Computed values

According to SevenNet-l3i5 (machine-learned potential), orthorhombic TaMoMn (Imma, #74) has a formation energy of -0.2 eV/atom.
At the DFT (r2SCAN) level, tetragonal Sr2RuPd3Ga4 (P-4m2, #115) shows a formation energy of -0.7 eV/atom.